Calculated properties

We ran DD-PBE0 on N on O's site in amorphous InGaZnO4 of low density (4.75 g/cm³) (at an O site originally bonded to Ga at 1.86 Å, Zn at 1.96 Å, Zn at 2.00 Å, Zn at 2.07 Å) (remark: a learned potential made the glass; not checked against measurements, and a related check on crystals missed; one site in one model) and found that its (+/-) charge transition level below the CBM is 1.92 eV and its (+/-) charge transition level above the VBM is 1.85 eV.